[r²SCAN ΔSCF on r²SCAN+rVV10 geometries] hydroxylated anatase TiO2(001), with 4.7 terminal OH per nm², C atom (bonded to 3 H and C) of intact adsorbed Si(nPr)(OMe)3, coverage 0.78 per nm² (remark: its lab check passed, but had no case like this; the real surface's full reconstruction is left out): C 1s BE (vs. E_vac of the adsorbate-free surface, one-point calibration to experiment) = 290.19 eV
[RPBE ΔSCF on r²SCAN+rVV10 geometries] clean Co(0001) surface, C atom (bonded to 2 O and C) of intact adsorbed EtCOOH, coverage 1.19 per nm² (remark: its lab check passed, but had no case like this): C 1s binding energy (referenced to the Fermi level, calibrated to one measured line) = 287.26 eV
[PBEsol ΔSCF on r²SCAN+rVV10 geometries] hydroxylated α-Al2O3 (0001) facet with bridge-bonded OH at a surface concentration of 15.3/nm², C atom (in C2H6AlO; bonded to 3 H and O) of the adsorbed product of the step O-AlMe2* + H2O2 → O-AlMe(OMe)* + H2O (earlier: AlMe3 monomer binds at O-H and loses Me as CH4), coverage 0.73 per nm² (remark: its lab check passed, but had no case like this; the product may have lower forms): C 1s BE (vs. E_vac of the adsorbate-free surface, one-point calibration to experiment) = 290.43 eV
[HSE06 ΔSCF on r²SCAN+rVV10 geometries] hydroxyl-covered monoclinic HfO2(-111) with OH densities of 2.3 nm⁻² (terminal) and 2.3 nm⁻² (bridging), C atom (bonded to 3 H and C; one of 2 alike) of intact adsorbed HNEt2, coverage 0.76 per nm² (remark: its lab check passed, but had no case like this): C 1s BE (vs. E_vac of the adsorbate-free surface, one-point calibration to experiment) = 289.70 eV